Computed values

At the PBEsol level, YCuSb$_2$(103) (space group No. 129) shows an E$_{vac}$ − E$_F$ of 4.22 eV.
According to r²SCAN+rVV10, the (20-1) surface of La2UTc2 (space group C2/c) has an E$_{vac}$ − E$_F$ of 3.32 eV.
At the r2SCAN level, Tm$_2$Ru(310) (space group No. 140) shows an E$_{vac}$ − E$_F$ of 2.89 eV.
At the r2SCAN level, the (210) surface of ErIrGe (space group Pnma) shows an E$_{vac}$ − E$_F$ of 3.74 eV.
At the PBEsol level, B2 RhBe(110) shows an E$_{vac}$ − E$_F$ of 5.03 eV.
According to r2SCAN, the (011) surface of BaRh2Si2 (space group P21/c) has an E$_{vac}$ − E$_F$ of 2.49 eV.
At the r2SCAN level, the (130) surface of BaMg2Cu (space group Cmcm) shows an E$_{vac}$ − E$_F$ of 2.97 eV.
At the r2SCAN level, the (211) surface of CoGa4Al (space group I4/mcm) (no spin) shows an E$_{vac}$ − E$_F$ of 4.32 eV.
According to r2SCAN, Fe$_4$CoSiB$_2$(001) (space group No. 140) has an E$_{vac}$ − E$_F$ of 4.59 eV.
According to r²SCAN+rVV10, Zr$_3$Ag$_4$Zn$_2$(150) (space group No. 66) has an E$_{vac}$ − E$_F$ of 4.65 eV.
According to r2SCAN, AuCu3-type ScIn$_3$(110) (space group No. 221) has an E$_{vac}$ − E$_F$ of 3.99 eV.
According to r²SCAN+rVV10, the (10-11) surface of CaAl2Ge2 (space group P-3m1) has an E$_{vac}$ − E$_F$ of 3.61 eV.
At the r2SCAN level, CaPr$_2$Sn$_2$(201) (space group No. 127) shows an E$_{vac}$ − E$_F$ of 3.43 eV.
According to r2SCAN, NbNiAs$_2$(001) (space group No. 62) (spin-restricted) has an E$_{vac}$ − E$_F$ of 5.01 eV.
According to r²SCAN+rVV10, the (10-10) surface of Nb4SiC3 (space group P63/mmc) has an E$_{vac}$ − E$_F$ of 3.87 eV.
According to r2SCAN, Zr$_6$Co$_2$N(10-2) (space group No. 14) (spin-restricted) has an E$_{vac}$ − E$_F$ of 3.52 eV.